Calculated properties

HSE06+SOC gives conduction-band electrons in Ba₂TeSe₂ in I4/mmm an absolute Seebeck coefficient S(T = 600 K) at doping level N = 1e+18 cm⁻³ of -588 uV/K, an absolute Seebeck coefficient S(T = 600 K) at doping level N = 1e+19 cm⁻³ of -390 uV/K, an absolute Seebeck coefficient S(T = 600 K) at doping level N = 1e+20 cm⁻³ of -203 uV/K and an absolute Seebeck coefficient S(T = 600 K) at doping level N = 1e+21 cm⁻³ of -73 uV/K.